Simulation summary

According to DFT-r2SCAN, the (10-10) face of SnRhHf (P-62c) has a surface energy σ of 1.6 J/m^2.